{"formula": "NaAuC2", "sg": "P4/mmm", "case": "Ag substituting for Au, 1 in 16", "xc": "HISS+SOC", "computed widest gap near the Fermi level [eV]": 2.016, "computed gap between filled and empty levels [eV]": 2.016}
{"formula": "AgGa2Sc4Zn", "sg": "R-3m, No. 166", "case": "neutral Ga vacancy, supercell size: 32 atoms", "xc": "DFT (PBEsol)", "density of states within about 0.4 eV of the Fermi level [states/eV per atom]": 0.854}
{"formula": "ordered In0.5Ga0.5P0.375As0.625", "sg": "Pm, No. 6", "case": "neutral Ga vacancy (site 3 of 4), supercell size: 32 atoms", "xc": "r2SCAN+D3(BJ)-ATM+SOC", "computed widest gap near the Fermi level [eV]": 0.681, "computed gap between filled and empty levels [eV]": 0.000}
{"formula": "PdZn5", "sg": "P-62m, No. 189", "xc": "DFT (PBEsol)", "density of states within about 0.4 eV of the Fermi level [states/eV per atom]": 0.248}
{"formula": "ordered AlP0.5As0.5", "sg": "P21/m, No. 11", "xc": "r2SCAN meta-GGA", "hole mass (harmonic mean over directions) [m_e]": 0.208}
{"formula": "TiMn2Sb", "sg": "Fm-3m", "xc": "DFT (PBEsol)", "elastic constant C12 [GPa]": 147.5, "elastic constant C44 [GPa]": 123.4, "largest spin moment on one atom [μB]": 0.604, "Poisson's ratio (Hill average)": 0.277, "longitudinal speed of sound in a polycrystal [km/s]": 6.412, "transverse speed of sound in a polycrystal [km/s]": 3.563}
{"formula": "ordered NpAs0.75P0.25", "sg": "Im-3m, No. 229", "xc": "HSE06 hybrid DFT", "computed band gap [eV]": 0.00}
{"formula": "Co3Fe2", "sg": "I4/mmm, No. 139", "case": "Ir substitutional on Co (8-fold site), 1/15 substitution", "xc": "MACE-MPA-0 (machine-learned potential)", "substitution energy [eV]": 0.31}
{"formula": "Ta2Te4Ti", "sg": "C2/m, No. 12", "xc": "DFT (PBEsol)", "formation energy [eV per atom]": -0.45}
{"formula": "GeSe2", "sg": "I-42d, No. 122", "case": "Bi substitutional on Se, 1/32 substitution", "xc": "r2SCAN+rVV10", "net spin moment of the cell [μB]": 1, "largest spin moment on one atom [μB]": 0.333}
{"formula": "Sc3AsTe3", "sg": "P21/m", "case": "(010) surface, 9.9 Å film", "xc": "DFT (PBEsol)", "electron affinity [eV]": 4.99}
{"formula": "(11-20) BiInSe2 surface", "sg": "R3m, No. 160", "case": "d_slab = 8.4 Å", "xc": "HSEsol", "ionization potential [eV]": 5.01}
{"formula": "Sn3Pt2S10", "sg": "C2/m", "case": "Br substituting for S (site 1 of 5), 1 in 30", "xc": "r2SCAN+D3(BJ)", "lattice constant a [Å]": 13.36, "lattice constant b [Å]": 3.620, "lattice constant c [Å]": 13.66, "mean distance from the doped site to its 3 nearest neighbours [Å]": 2.840, "change in volume per atom [%]": 0.801}
{"formula": "Ag4CuAl3", "sg": "P2/m", "case": "(110) surface, 4.9 Å film", "xc": "r2SCAN meta-GGA", "remark": "doubtful: the cells may differ in a second way, such as a distortion that only some of them made, so their differences needn't come from the stated change", "surface energy [J/m²]": 0.77}
{"formula": "AlMnRuTi", "sg": "F-43m, No. 216", "xc": "PBEsol+SOC", "net magnetic moment [μB per atom]": 0.48}
{"formula": "OSc3", "sg": "R-3c, No. 167", "case": "Lu substitutional on Sc, 1/24 substitution", "xc": "HSE06 hybrid DFT", "substitution energy [eV]": 0.26}
{"formula": "PtSe6V2", "sg": "C2/m, No. 12", "xc": "HSE06+D3(BJ)", "computed band gap [eV]": 0.00}
{"formula": "Ga6SeTe5", "sg": "Cm, No. 8", "case": "two-dimensional crystal, 2 layers thick", "xc": "HSE06+D3", "computed band gap [eV]": 1.95}
{"formula": "As4Cd2Ge", "sg": "Pnma, No. 62", "xc": "mBEEF", "remark": "doubtful: it includes the strain energy of another functional's geometry", "formation energy [eV per atom]": -0.14}
{"formula": "BeI4Zn", "sg": "C2, No. 5", "case": "S substitutional on I, 1/24 substitution", "xc": "r2SCAN+D3(BJ)", "net spin moment of the cell [μB]": 1, "largest spin moment on one atom [μB]": 0.429}
{"formula": "NaVF4", "sg": "P21/c", "xc": "HSE06 hybrid DFT", "computed band gap [eV]": 3.11}
{"formula": "(110) AgGaSc2 surface", "sg": "P4/mmm, No. 123", "case": "d_slab = 7.0 Å", "xc": "SOGGA", "remark": "doubtful: it includes the strain energy of another functional's geometry", "surface energy [J/m²]": 1.42}
{"formula": "(001) HfTa5W6 surface", "sg": "Immm, No. 71", "case": "d_slab = 13.7 Å", "xc": "r2SCAN meta-GGA", "surface energy [J/m²]": 3.08}
{"formula": "Fe2MnNi2Pd", "case": "(110) surface slab, roughly 7 angstroms thick, using the ordered phase's crystallographic axes, outermost manganese atoms replaced by vanadium", "xc": "DFT (PBEsol)", "remark": "doubtful", "mean distance to the nearest neighbour [Å]": 2.412, "height between the outermost atoms [Å]": 5.799, "distance from a replaced site to the nearest atom of the rest of the film [Å]": 2.444}